formula & space group & system & theory & remark & eigenvalue of A(²⁹Si) closest to zero [MHz] & middle principal silicon-29 HFC value by magnitude [MHz] & silicon-29 hyperfine interaction along the principal axis of strongest coupling [MHz] \\
\hline
4H-SiC & P6$_3$mc & $\mathrm{Ir_{i}}$, 4H polytype, charge +2, spin 1/2, about Cs symmetry, nucleus: Si with 4 C at 1.87 to 1.88 Å, 3.76 Å from the atom with the most spin & hybrid DFT (HSE06) & this charge is never the stable one; sensitive to the k-mesh; the isotropic part lacks core polarization & -20.0 & -20.2 & -27.1 \\
Si & - & $\mathrm{Se_{Si}}$–$\mathrm{Al_{Si}}$ center, charge 0, spin 1/2, about C3v symmetry, nucleus: Si with 4 Si at 2.36 Å, 3.86 Å from the atom with the most spin, mean of 3 alike & hybrid DFT (HSE06) & probably depends on the cell's size; the isotropic part lacks core polarization & -11.1 & -11.3 & -13.2 \\
α-quartz SiO2 & P3221 & Ga on Si's site next to Ga on Si's site, charge -1, spin 1/2, about C1 symmetry, nucleus: Si with 4 O at 1.58 to 1.63 Å, 3.62 Å from the atom with the most spin & hybrid DFT (HSE06) & the isotropic part lacks core polarization & 0.51 & 1.34 & 1.51 \\